Relaxed structures from a DFT study of Ir(acac)(CO)2 adsorbed on Ir(211) precovered with 6.6 CH3 per nm²

They can include metastable forms and reference structures, such as a clean host or a free molecule. Learned potentials proposed many of the starting structures, and made any amorphous part.

A slab (C12H36Ir120), relaxed in rev-vdW-DF2 with the first 60 atoms held:
168
Lattice="13.643 0 0 -2.7286 13.3674 0 0 0 25" pbc="T T F"
Ir 6.822 0 6
Ir -0.273 1.337 6
Ir 6.276 2.674 6
Ir -0.819 4.01 6
Ir 5.73 5.347 6
Ir -1.364 6.684 6
Ir 5.184 8.02 6
Ir -1.91 9.357 6
Ir 4.639 10.694 6
Ir -2.456 12.031 6
Ir 2.183 0.446 6.788
Ir 8.732 1.782 6.788
Ir 1.637 3.119 6.788
Ir 8.186 4.456 6.788
Ir 1.091 5.792 6.788
Ir 7.64 7.129 6.788
Ir 0.546 8.466 6.788
Ir 7.094 9.803 6.788
Ir 0 11.139 6.788
Ir 6.549 12.476 6.788
Ir 11.187 0.891 7.575
Ir 4.093 2.228 7.575
Ir 10.642 3.565 7.575
Ir 3.547 4.901 7.575
Ir 10.096 6.238 7.575
Ir 3.002 7.575 7.575
Ir 9.55 8.912 7.575
Ir 2.456 10.248 7.575
Ir 9.004 11.585 7.575
Ir 1.91 12.922 7.575
Ir 0 0 8.363
Ir 6.549 1.337 8.363
Ir -0.546 2.674 8.363
Ir 6.003 4.01 8.363
Ir -1.091 5.347 8.363
Ir 5.457 6.684 8.363
Ir -1.637 8.02 8.363
Ir 4.912 9.357 8.363
Ir -2.183 10.694 8.363
Ir 4.366 12.031 8.363
Ir 9.004 0.446 9.151
Ir 1.91 1.782 9.151
Ir 8.459 3.119 9.151
Ir 1.364 4.456 9.151
Ir 7.913 5.792 9.151
Ir 0.819 7.129 9.151
Ir 7.367 8.466 9.151
Ir 0.273 9.803 9.151
Ir 6.822 11.139 9.151
Ir -0.273 12.476 9.151
Ir 4.366 0.891 9.938
Ir 10.914 2.228 9.938
Ir 3.82 3.565 9.938
Ir 10.369 4.901 9.938
Ir 3.274 6.238 9.938
Ir 9.823 7.575 9.938
Ir 2.729 8.912 9.938
Ir 9.277 10.248 9.938
Ir 2.183 11.585 9.938
Ir 8.732 12.922 9.938
Ir 13.351 1.336 10.713
Ir 6.254 2.67 10.715
Ir 12.81 4.006 10.709
Ir 5.714 5.342 10.717
Ir 12.27 6.68 10.716
Ir 5.159 8.015 10.718
Ir 11.71 9.346 10.721
Ir 4.623 10.693 10.713
Ir 11.159 12.024 10.717
Ir 4.076 13.361 10.708
Ir 2.148 0.435 11.457
Ir 8.701 1.771 11.478
Ir 1.613 3.128 11.481
Ir 8.152 4.45 11.479
Ir 1.067 5.781 11.49
Ir 7.608 7.112 11.488
Ir 0.517 8.461 11.486
Ir 7.068 9.792 11.468
Ir -0.034 11.117 11.481
Ir 6.526 12.48 11.479
Ir 11.179 0.899 12.301
Ir 4.107 2.239 12.263
Ir 10.646 3.575 12.266
Ir 3.551 4.894 12.294
Ir 10.101 6.246 12.269
Ir 3.015 7.588 12.285
Ir 9.564 8.895 12.284
Ir 2.45 10.254 12.297
Ir 9.013 11.597 12.28
Ir 1.91 12.924 12.26
Ir 13.636 -0.001 13.121
Ir 6.541 1.332 13.101
Ir -0.537 2.668 13.089
Ir 5.986 4.012 13.114
Ir 12.544 5.347 13.096
Ir 5.435 6.68 13.117
Ir 12.001 8.008 13.121
Ir 4.917 9.353 13.109
Ir 11.434 10.684 13.109
Ir 4.376 12.023 13.098
Ir 1.904 1.761 13.772
Ir 8.411 3.101 13.755
Ir 0.83 7.129 13.784
Ir 7.365 8.46 13.785
Ir 6.817 11.134 13.778
Ir -0.336 12.462 13.759
Ir 8.96 0.419 13.908
Ir 1.336 4.434 13.917
Ir 7.878 5.781 13.901
Ir 0.23 9.782 13.907
Ir 4.253 0.816 14.529
Ir 10.848 2.226 14.514
Ir 10.28 4.825 14.535
Ir 2.118 11.59 14.504
Ir 3.763 3.485 14.557
Ir 3.181 6.226 14.596
Ir 9.783 7.527 14.555
Ir 2.688 8.928 14.554
Ir 9.151 10.212 14.595
Ir 8.693 12.921 14.553
C 8.374 0.316 15.948
H -0.229 3.558 15.917
C 0.65 4.213 15.915
C 7.279 5.692 15.938
C -0.341 9.712 15.95
H 6.237 6.029 16.003
H -1.386 10.041 16.032
H 5.051 12.772 16.101
H 7.769 1.201 16.195
C 10.613 3.767 16.319
H 7.353 4.654 16.292
H 0.389 5.201 16.32
H -0.247 8.681 16.318
C 3.726 9.348 16.32
H 4.13 10.368 16.345
C 1.948 13.144 16.306
C 9.734 13.248 16.334
H 12.866 0.901 16.398
H 10.787 2.609 16.39
H 5.603 2.705 16.399
C 4.707 3.342 16.416
H 11.653 6.838 16.387
C 10.712 7.404 16.425
H 4.554 8.638 16.445
H 2.122 11.989 16.382
H 10.563 12.532 16.431
H 1.44 3.755 16.528
H 9.257 0.286 16.602
H 7.911 6.341 16.557
H 0.298 10.373 16.552
H 4.997 4.353 16.726
C 3.175 6.24 16.681
C 8.881 10.139 16.667
H 5.581 0.193 16.774
H 11.491 4.179 16.839
H 10.921 8.42 16.78
H 9.693 3.867 16.918
H 1.059 13.257 16.945
H 4.178 6.53 17.035
H 8.57 9.139 16.994
H 8.123 10.87 16.981
H 3.974 2.926 17.127
H 2.924 5.247 17.07
H 10.011 6.907 17.117
H 2.441 6.967 17.056
H 2.987 9.216 17.131
H 9.846 10.394 17.136
H 8.998 13.08 17.139

A slab (C12H36Ir120), relaxed in rev-vdW-DF2 with the first 60 atoms held:
168
Lattice="13.643 0 0 -2.7286 13.3674 0 0 0 25" pbc="T T F"
Ir 6.822 0 6
Ir -0.273 1.337 6
Ir 6.276 2.674 6
Ir -0.819 4.01 6
Ir 5.73 5.347 6
Ir -1.364 6.684 6
Ir 5.184 8.02 6
Ir -1.91 9.357 6
Ir 4.639 10.694 6
Ir -2.456 12.031 6
Ir 2.183 0.446 6.788
Ir 8.732 1.782 6.788
Ir 1.637 3.119 6.788
Ir 8.186 4.456 6.788
Ir 1.091 5.792 6.788
Ir 7.64 7.129 6.788
Ir 0.546 8.466 6.788
Ir 7.094 9.803 6.788
Ir 0 11.139 6.788
Ir 6.549 12.476 6.788
Ir 11.187 0.891 7.575
Ir 4.093 2.228 7.575
Ir 10.642 3.565 7.575
Ir 3.547 4.901 7.575
Ir 10.096 6.238 7.575
Ir 3.002 7.575 7.575
Ir 9.55 8.912 7.575
Ir 2.456 10.248 7.575
Ir 9.004 11.585 7.575
Ir 1.91 12.922 7.575
Ir 0 0 8.363
Ir 6.549 1.337 8.363
Ir -0.546 2.674 8.363
Ir 6.003 4.01 8.363
Ir -1.091 5.347 8.363
Ir 5.457 6.684 8.363
Ir -1.637 8.02 8.363
Ir 4.912 9.357 8.363
Ir -2.183 10.694 8.363
Ir 4.366 12.031 8.363
Ir 9.004 0.446 9.151
Ir 1.91 1.782 9.151
Ir 8.459 3.119 9.151
Ir 1.364 4.456 9.151
Ir 7.913 5.792 9.151
Ir 0.819 7.129 9.151
Ir 7.367 8.466 9.151
Ir 0.273 9.803 9.151
Ir 6.822 11.139 9.151
Ir -0.273 12.476 9.151
Ir 4.366 0.891 9.938
Ir 10.914 2.228 9.938
Ir 3.82 3.565 9.938
Ir 10.369 4.901 9.938
Ir 3.274 6.238 9.938
Ir 9.823 7.575 9.938
Ir 2.729 8.912 9.938
Ir 9.277 10.248 9.938
Ir 2.183 11.585 9.938
Ir 8.732 12.922 9.938
Ir 13.349 1.337 10.713
Ir 6.253 2.671 10.716
Ir 12.809 4.009 10.712
Ir 5.714 5.341 10.716
Ir 12.269 6.681 10.713
Ir 5.158 8.014 10.717
Ir 11.707 9.348 10.715
Ir 4.623 10.692 10.713
Ir 11.156 12.024 10.718
Ir 4.078 13.361 10.707
Ir 2.148 0.435 11.456
Ir 8.702 1.775 11.481
Ir 1.611 3.128 11.481
Ir 8.154 4.45 11.482
Ir 1.063 5.78 11.497
Ir 7.606 7.11 11.487
Ir 0.522 8.462 11.483
Ir 7.067 9.795 11.465
Ir -0.037 11.117 11.479
Ir 6.527 12.484 11.482
Ir 11.176 0.91 12.299
Ir 4.107 2.24 12.263
Ir 10.642 3.587 12.272
Ir 3.55 4.893 12.292
Ir 10.087 6.222 12.276
Ir 3.017 7.587 12.283
Ir 9.559 8.878 12.292
Ir 2.45 10.256 12.299
Ir 9.019 11.596 12.284
Ir 1.915 12.925 12.263
Ir 13.636 0.003 13.118
Ir 6.543 1.333 13.095
Ir -0.538 2.67 13.09
Ir 5.989 4.009 13.125
Ir 12.538 5.343 13.095
Ir 5.44 6.677 13.12
Ir -1.622 8.009 13.091
Ir 4.915 9.353 13.111
Ir 11.44 10.684 13.109
Ir 4.375 12.022 13.094
Ir 1.902 1.764 13.773
Ir 8.421 3.113 13.759
Ir 0.835 7.136 13.787
Ir 7.344 8.469 13.773
Ir 6.831 11.135 13.783
Ir -0.336 12.465 13.755
Ir 8.957 0.421 13.911
Ir 1.337 4.436 13.921
Ir 7.856 5.771 13.895
Ir 0.228 9.774 13.908
Ir 4.251 0.815 14.53
Ir 10.844 2.23 14.51
Ir 9.798 7.572 14.512
Ir 2.109 11.586 14.51
Ir 8.693 12.928 14.549
Ir 3.763 3.485 14.558
Ir 3.187 6.225 14.596
Ir 2.696 8.928 14.554
Ir 9.152 10.193 14.586
Ir 10.342 4.878 14.675
C 8.36 0.31 15.947
H -0.291 3.663 15.915
C 0.639 4.243 15.919
C 7.264 5.721 15.929
C -0.38 9.683 15.943
H 6.197 5.966 15.99
H -1.324 9.125 16.003
H 4.962 12.815 16.073
H 7.829 1.234 16.223
C 10.636 6.309 16.232
H 10.441 7.482 16.232
H 10.659 2.368 16.343
C 10.519 3.546 16.345
H 7.43 4.713 16.338
H 0.46 5.243 16.337
C 3.752 9.345 16.312
H 4.139 10.372 16.342
H -0.534 10.701 16.329
C 1.909 13.126 16.308
C 9.759 13.279 16.314
H 12.909 0.925 16.359
H 5.605 2.691 16.395
C 4.712 3.332 16.416
H 4.595 8.648 16.414
H 2.046 11.963 16.384
H 10.572 12.548 16.416
H 1.393 3.717 16.523
H 11.71 6.302 16.475
H 7.835 6.46 16.509
H 0.389 9.175 16.543
H 9.237 0.183 16.598
H 5.007 4.34 16.728
C 3.182 6.234 16.682
C 9.263 10.088 16.671
H 5.541 0.154 16.794
H 9.561 3.61 16.883
H 1.012 13.254 16.933
H 11.353 3.868 16.984
H 4.182 6.531 17.037
H 10.307 10.272 16.971
H 3.979 2.918 17.128
H 2.937 5.239 17.069
H 10.026 6.004 17.095
H 2.443 6.956 17.057
H 8.938 9.11 17.054
H 3.031 9.19 17.133
H 8.616 10.865 17.101
H 9.025 13.14 17.128

A slab (C12H36Ir120), relaxed in rev-vdW-DF2 with the first 60 atoms held:
168
Lattice="13.643 0 0 -2.7286 13.3674 0 0 0 25" pbc="T T F"
Ir 6.822 0 6
Ir -0.273 1.337 6
Ir 6.276 2.674 6
Ir -0.819 4.01 6
Ir 5.73 5.347 6
Ir -1.364 6.684 6
Ir 5.184 8.02 6
Ir -1.91 9.357 6
Ir 4.639 10.694 6
Ir -2.456 12.031 6
Ir 2.183 0.446 6.788
Ir 8.732 1.782 6.788
Ir 1.637 3.119 6.788
Ir 8.186 4.456 6.788
Ir 1.091 5.792 6.788
Ir 7.64 7.129 6.788
Ir 0.546 8.466 6.788
Ir 7.094 9.803 6.788
Ir 0 11.139 6.788
Ir 6.549 12.476 6.788
Ir 11.187 0.891 7.575
Ir 4.093 2.228 7.575
Ir 10.642 3.565 7.575
Ir 3.547 4.901 7.575
Ir 10.096 6.238 7.575
Ir 3.002 7.575 7.575
Ir 9.55 8.912 7.575
Ir 2.456 10.248 7.575
Ir 9.004 11.585 7.575
Ir 1.91 12.922 7.575
Ir 0 0 8.363
Ir 6.549 1.337 8.363
Ir -0.546 2.674 8.363
Ir 6.003 4.01 8.363
Ir -1.091 5.347 8.363
Ir 5.457 6.684 8.363
Ir -1.637 8.02 8.363
Ir 4.912 9.357 8.363
Ir -2.183 10.694 8.363
Ir 4.366 12.031 8.363
Ir 9.004 0.446 9.151
Ir 1.91 1.782 9.151
Ir 8.459 3.119 9.151
Ir 1.364 4.456 9.151
Ir 7.913 5.792 9.151
Ir 0.819 7.129 9.151
Ir 7.367 8.466 9.151
Ir 0.273 9.803 9.151
Ir 6.822 11.139 9.151
Ir -0.273 12.476 9.151
Ir 4.366 0.891 9.938
Ir 10.914 2.228 9.938
Ir 3.82 3.565 9.938
Ir 10.369 4.901 9.938
Ir 3.274 6.238 9.938
Ir 9.823 7.575 9.938
Ir 2.729 8.912 9.938
Ir 9.277 10.248 9.938
Ir 2.183 11.585 9.938
Ir 8.732 12.922 9.938
Ir 13.349 1.335 10.712
Ir 6.256 2.672 10.709
Ir 12.807 4.009 10.707
Ir 5.714 5.342 10.712
Ir 12.27 6.681 10.716
Ir 5.16 8.012 10.716
Ir 11.712 9.348 10.723
Ir 4.624 10.694 10.714
Ir 11.161 12.025 10.718
Ir 4.071 13.364 10.713
Ir 2.149 0.436 11.458
Ir 8.703 1.771 11.48
Ir 1.607 3.129 11.477
Ir 8.158 4.452 11.478
Ir 1.064 5.786 11.487
Ir 7.608 7.112 11.487
Ir 0.518 8.467 11.492
Ir 7.071 9.792 11.467
Ir -0.029 11.119 11.486
Ir 6.515 12.478 11.485
Ir 11.175 0.896 12.298
Ir 4.093 2.226 12.267
Ir 10.643 3.577 12.262
Ir 3.541 4.888 12.302
Ir 10.101 6.252 12.272
Ir 3.017 7.583 12.283
Ir 9.572 8.899 12.289
Ir 2.46 10.251 12.284
Ir 9.017 11.597 12.283
Ir 1.925 12.922 12.269
Ir 6.543 1.326 13.097
Ir -0.545 2.671 13.091
Ir 6.003 4.015 13.091
Ir 12.539 5.353 13.101
Ir 5.439 6.68 13.115
Ir -1.636 8.013 13.12
Ir 4.919 9.356 13.097
Ir 11.439 10.69 13.105
Ir 4.349 12.019 13.117
Ir 10.912 13.359 13.125
Ir 1.852 1.765 13.758
Ir 8.409 3.102 13.758
Ir 0.836 7.136 13.79
Ir 7.368 8.461 13.783
Ir 6.815 11.133 13.777
Ir -0.285 12.489 13.775
Ir 8.956 0.42 13.914
Ir 1.313 4.447 13.897
Ir 7.87 5.77 13.908
Ir 0.249 9.805 13.919
Ir 4.247 0.916 14.526
Ir 10.851 2.224 14.508
Ir 3.779 3.538 14.506
Ir 10.285 4.824 14.531
Ir 3.185 6.206 14.591
Ir 9.764 7.521 14.562
Ir 2.715 8.917 14.551
Ir 9.144 10.214 14.596
Ir 2.079 11.623 14.579
Ir 8.684 12.923 14.552
C 8.356 0.303 15.947
H -0.198 3.578 15.941
C 0.678 4.236 15.913
C 7.215 5.658 15.928
H -1.459 9.406 15.939
C -0.412 9.724 15.935
H 7.281 0.518 16.007
H 6.326 5.016 15.978
H 4.76 8.462 16.239
C 3.942 9.191 16.22
C 4.428 2.068 16.275
C 10.662 3.765 16.311
H 0.424 5.225 16.322
H 6.963 6.667 16.285
H 4.357 10.205 16.256
H 5.823 12.658 16.331
C 9.705 13.256 16.343
H 12.882 0.891 16.383
H 10.876 2.614 16.38
H 4.16 3.204 16.355
H -0.326 10.718 16.394
H 1.483 3.786 16.511
H 11.535 6.835 16.486
C 10.559 7.34 16.487
H 0.2 8.999 16.493
H 10.496 12.506 16.478
H 8.912 1.035 16.55
H 5.468 2.046 16.635
H 8.01 5.239 16.559
C 2.24 11.875 16.646
C 3.429 6.097 16.659
C 8.842 10.157 16.665
H 11.54 4.198 16.813
H 9.754 3.842 16.93
H 4.472 6.347 16.911
H 10.678 8.342 16.917
H 3.27 12.169 16.9
H 3.727 1.634 17.005
H 8.486 9.17 16.987
H 8.114 10.919 16.973
H 1.54 12.624 17.038
H 3.188 5.101 17.054
H 2.754 6.828 17.128
H 9.842 6.765 17.098
H 3.27 9.028 17.082
H 9.814 10.372 17.141
H 2.012 10.902 17.105
H 8.944 13.149 17.136

A slab (C12H36Ir120), relaxed in rev-vdW-DF2 with the first 60 atoms held:
168
Lattice="13.643 0 0 -2.7286 13.3674 0 0 0 25" pbc="T T F"
Ir 6.822 0 6
Ir -0.273 1.337 6
Ir 6.276 2.674 6
Ir -0.819 4.01 6
Ir 5.73 5.347 6
Ir -1.364 6.684 6
Ir 5.184 8.02 6
Ir -1.91 9.357 6
Ir 4.639 10.694 6
Ir -2.456 12.031 6
Ir 2.183 0.446 6.788
Ir 8.732 1.782 6.788
Ir 1.637 3.119 6.788
Ir 8.186 4.456 6.788
Ir 1.091 5.792 6.788
Ir 7.64 7.129 6.788
Ir 0.546 8.466 6.788
Ir 7.094 9.803 6.788
Ir 0 11.139 6.788
Ir 6.549 12.476 6.788
Ir 11.187 0.891 7.575
Ir 4.093 2.228 7.575
Ir 10.642 3.565 7.575
Ir 3.547 4.901 7.575
Ir 10.096 6.238 7.575
Ir 3.002 7.575 7.575
Ir 9.55 8.912 7.575
Ir 2.456 10.248 7.575
Ir 9.004 11.585 7.575
Ir 1.91 12.922 7.575
Ir 0 0 8.363
Ir 6.549 1.337 8.363
Ir -0.546 2.674 8.363
Ir 6.003 4.01 8.363
Ir -1.091 5.347 8.363
Ir 5.457 6.684 8.363
Ir -1.637 8.02 8.363
Ir 4.912 9.357 8.363
Ir -2.183 10.694 8.363
Ir 4.366 12.031 8.363
Ir 9.004 0.446 9.151
Ir 1.91 1.782 9.151
Ir 8.459 3.119 9.151
Ir 1.364 4.456 9.151
Ir 7.913 5.792 9.151
Ir 0.819 7.129 9.151
Ir 7.367 8.466 9.151
Ir 0.273 9.803 9.151
Ir 6.822 11.139 9.151
Ir -0.273 12.476 9.151
Ir 4.366 0.891 9.938
Ir 10.914 2.228 9.938
Ir 3.82 3.565 9.938
Ir 10.369 4.901 9.938
Ir 3.274 6.238 9.938
Ir 9.823 7.575 9.938
Ir 2.729 8.912 9.938
Ir 9.277 10.248 9.938
Ir 2.183 11.585 9.938
Ir 8.732 12.922 9.938
Ir 13.351 1.336 10.713
Ir 6.251 2.67 10.718
Ir 12.81 4.008 10.709
Ir 5.713 5.341 10.719
Ir 12.269 6.681 10.715
Ir 5.16 8.014 10.717
Ir 11.71 9.347 10.722
Ir 4.628 10.695 10.71
Ir 11.158 12.026 10.717
Ir 4.075 13.364 10.708
Ir 2.146 0.437 11.459
Ir 8.706 1.772 11.476
Ir 1.614 3.131 11.479
Ir 8.15 4.451 11.48
Ir 1.066 5.784 11.491
Ir 7.608 7.112 11.487
Ir 0.515 8.466 11.487
Ir 7.069 9.793 11.467
Ir -0.033 11.12 11.479
Ir 6.521 12.48 11.482
Ir 11.177 0.9 12.3
Ir 4.1 2.22 12.294
Ir 10.647 3.578 12.265
Ir 3.553 4.897 12.294
Ir 10.099 6.248 12.268
Ir 3.013 7.59 12.283
Ir 9.566 8.898 12.284
Ir 2.468 10.24 12.263
Ir 9.013 11.598 12.281
Ir 1.912 12.91 12.262
Ir 13.635 0.001 13.125
Ir 6.554 1.331 13.096
Ir -0.54 2.672 13.092
Ir 5.985 4.014 13.116
Ir 12.543 5.353 13.096
Ir 5.435 6.681 13.117
Ir 12.003 8.014 13.121
Ir 4.917 9.355 13.108
Ir 11.433 10.687 13.108
Ir 4.361 12.017 13.105
Ir 1.88 1.776 13.77
Ir 8.412 3.099 13.754
Ir 0.827 7.137 13.783
Ir 7.365 8.461 13.784
Ir 6.817 11.132 13.778
Ir -0.337 12.47 13.76
Ir 8.958 0.42 13.911
Ir 1.336 4.444 13.915
Ir 7.878 5.782 13.901
Ir 0.245 9.803 13.905
Ir 4.277 0.861 14.503
Ir 10.849 2.228 14.511
Ir 10.282 4.828 14.534
Ir 2.689 8.95 14.549
Ir 2.079 11.622 14.531
Ir 3.756 3.505 14.561
Ir 3.176 6.243 14.595
Ir 9.781 7.529 14.555
Ir 9.149 10.213 14.595
Ir 8.687 12.922 14.553
H -0.216 3.565 15.924
C 0.655 4.231 15.917
C 7.281 5.684 15.937
C 8.372 0.313 15.951
H 6.25 6.052 16.009
C -0.324 9.686 15.95
H 7.487 0.947 16.101
H -1.302 10.172 16.072
H -0.397 8.629 16.238
H 5.405 12.637 16.203
C 10.622 3.776 16.32
H 7.326 4.64 16.277
H 0.379 5.219 16.313
C 3.715 9.417 16.31
H 4.11 10.441 16.324
C 2.041 12.754 16.304
C 9.704 13.254 16.347
H 4.391 0.49 16.385
H 12.852 0.901 16.405
H 10.814 2.623 16.388
C 4.666 3.405 16.44
H 11.618 6.818 16.412
C 10.696 7.417 16.43
H 4.549 8.714 16.443
H 5.548 2.748 16.453
H 1.449 3.791 16.535
H 10.518 12.526 16.466
H 9.186 0.663 16.602
H 7.933 6.307 16.563
H 0.418 10.183 16.589
H 4.972 4.414 16.736
C 3.162 6.305 16.679
C 8.873 10.14 16.666
H 11.497 4.198 16.837
H 10.937 8.434 16.765
H 3.038 12.787 16.765
H 9.703 3.868 16.921
H 4.166 6.595 17.031
H 2.432 7.04 17.044
H 8.549 9.142 16.99
H 8.125 10.88 16.981
H 1.299 12.259 16.951
H 3.91 3.02 17.146
H 2.905 5.318 17.079
H 9.975 6.958 17.127
H 2.977 9.288 17.121
H 9.842 10.379 17.137
H 8.95 13.109 17.14

A slab (C19H43Ir121O4), relaxed in rev-vdW-DF2 with the first 60 atoms held:
187
Lattice="13.643 0 0 -2.7286 13.3674 0 0 0 27.5" pbc="T T F"
Ir 6.822 0 6
Ir -0.273 1.337 6
Ir 6.276 2.674 6
Ir -0.819 4.01 6
Ir 5.73 5.347 6
Ir -1.364 6.684 6
Ir 5.184 8.02 6
Ir -1.91 9.357 6
Ir 4.639 10.694 6
Ir -2.456 12.031 6
Ir 2.183 0.446 6.788
Ir 8.732 1.782 6.788
Ir 1.637 3.119 6.788
Ir 8.186 4.456 6.788
Ir 1.091 5.792 6.788
Ir 7.64 7.129 6.788
Ir 0.546 8.466 6.788
Ir 7.094 9.803 6.788
Ir 0 11.139 6.788
Ir 6.549 12.476 6.788
Ir 11.187 0.891 7.575
Ir 4.093 2.228 7.575
Ir 10.642 3.565 7.575
Ir 3.547 4.901 7.575
Ir 10.096 6.238 7.575
Ir 3.002 7.575 7.575
Ir 9.55 8.912 7.575
Ir 2.456 10.248 7.575
Ir 9.004 11.585 7.575
Ir 1.91 12.922 7.575
Ir 0 0 8.363
Ir 6.549 1.337 8.363
Ir -0.546 2.674 8.363
Ir 6.003 4.01 8.363
Ir -1.091 5.347 8.363
Ir 5.457 6.684 8.363
Ir -1.637 8.02 8.363
Ir 4.912 9.357 8.363
Ir -2.183 10.694 8.363
Ir 4.366 12.031 8.363
Ir 9.004 0.446 9.151
Ir 1.91 1.782 9.151
Ir 8.459 3.119 9.151
Ir 1.364 4.456 9.151
Ir 7.913 5.792 9.151
Ir 0.819 7.129 9.151
Ir 7.367 8.466 9.151
Ir 0.273 9.803 9.151
Ir 6.822 11.139 9.151
Ir -0.273 12.476 9.151
Ir 4.366 0.891 9.938
Ir 10.914 2.228 9.938
Ir 3.82 3.565 9.938
Ir 10.369 4.901 9.938
Ir 3.274 6.238 9.938
Ir 9.823 7.575 9.938
Ir 2.729 8.912 9.938
Ir 9.277 10.248 9.938
Ir 2.183 11.585 9.938
Ir 8.732 12.922 9.938
Ir 13.35 1.333 10.709
Ir 6.256 2.67 10.705
Ir 12.805 4.013 10.716
Ir 5.718 5.346 10.704
Ir 12.268 6.681 10.716
Ir 5.168 8.017 10.711
Ir 11.715 9.354 10.721
Ir 4.631 10.687 10.697
Ir 11.173 12.024 10.71
Ir 4.076 13.361 10.724
Ir 2.158 0.439 11.475
Ir 8.698 1.767 11.483
Ir 1.614 3.127 11.473
Ir 8.157 4.459 11.477
Ir 1.056 5.795 11.514
Ir 7.614 7.119 11.478
Ir 0.509 8.464 11.521
Ir 7.068 9.799 11.478
Ir -0.041 11.124 11.518
Ir 6.514 12.472 11.5
Ir 11.184 0.899 12.283
Ir 4.112 2.234 12.26
Ir 10.656 3.556 12.303
Ir 3.55 4.919 12.278
Ir 10.091 6.234 12.29
Ir 3.003 7.565 12.269
Ir 9.566 8.912 12.278
Ir 2.441 10.254 12.271
Ir 8.99 11.598 12.296
Ir 1.9 12.916 12.259
Ir 13.637 0.012 13.096
Ir -0.545 2.67 13.077
Ir 5.985 3.997 13.09
Ir 12.534 5.346 13.095
Ir 5.449 6.677 13.093
Ir 11.969 7.99 13.085
Ir 4.897 9.339 13.1
Ir 11.426 10.701 13.09
Ir 4.372 11.994 13.113
Ir 6.56 1.335 13.176
Ir 1.913 1.785 13.741
Ir 9.012 0.446 13.809
Ir 8.445 3.142 13.766
Ir 7.368 8.454 13.758
Ir 1.367 4.417 13.869
Ir 7.88 5.765 13.887
Ir 0.824 7.12 13.895
Ir 0.2 9.799 13.897
Ir 6.801 11.08 13.88
Ir -0.33 12.517 13.895
Ir 2.103 11.579 14.49
Ir 8.725 12.932 14.521
Ir 4.29 0.908 14.569
Ir 10.864 2.247 14.607
Ir 3.779 3.561 14.573
Ir 10.329 4.9 14.569
Ir 3.279 6.27 14.557
Ir 9.705 7.575 14.597
Ir 2.652 8.942 14.552
Ir 9.244 10.25 14.562
Ir 3.828 13.184 15.614
H -0.344 3.806 15.796
C 0.748 3.775 15.788
C -0.716 9.682 15.799
H 6.389 4.772 15.881
C 7.252 5.448 15.879
H -1.276 8.743 15.877
H -1.411 10.505 15.927
C 6.331 10.651 15.905
C -0.86 12.782 15.943
O 8.486 0.646 16.035
H 1.062 2.741 16
C 0.497 6.817 15.969
H 5.251 10.487 15.959
H -0.348 6.135 16.074
H -1.896 12.445 16.053
H 1.941 0.463 16.262
H 6.979 6.414 16.318
C 4.268 6.74 16.334
H 4.892 7.64 16.252
H 6.836 9.739 16.261
C 4.956 0.764 16.439
H 8.067 4.994 16.456
C 11.049 5.109 16.518
H 1.375 6.371 16.455
H 0.282 7.769 16.451
C 9.77 10.63 16.545
H 6.642 11.506 16.52
O 8.379 13.161 16.489
C 11.341 1.099 16.633
H 1.171 4.427 16.559
H 4.887 5.892 16.63
C 2.642 9.404 16.581
H 0.066 9.738 16.568
H -0.19 12.189 16.58
C 8.861 1.657 16.73
C 10.239 2.047 16.711
C 3.728 3.616 16.661
H 11.836 4.382 16.746
H 11.439 6.114 16.703
C 9.399 7.639 16.667
H 10.183 11.631 16.698
H -0.163 1.006 16.841
H 2.133 10.351 16.834
H 7.009 2.683 16.915
H 8.615 8.352 16.948
H 10.483 9.881 16.899
H 3.205 2.731 17.042
H 4.76 3.608 17.049
H 3.221 4.518 17.02
H 9.115 6.649 17.029
H 3.67 9.443 16.967
H 3.484 6.907 17.09
H 10.344 7.939 17.145
H 2.093 8.591 17.081
H 8.829 10.564 17.116
H 10.193 4.944 17.194
C 3.99 12.223 17.185
H 10.46 2.941 17.292
C 12.613 1.428 17.365
H 12.759 2.504 17.502
O 4.61 0.929 17.565
C 7.847 2.366 17.556
H 8.269 3.23 18.081
O 4.083 11.755 18.241
H 7.427 1.662 18.295
H 12.554 0.947 18.357
